First-principles data

According to r2SCAN, TiZrCd2O6 (space group #146) (remark: doubtful: it includes the strain energy of another functional's geometry) has a ΔE_mix vs. R32 CdZrO3 and R32 CdTiO3 of -1.279 meV per atom.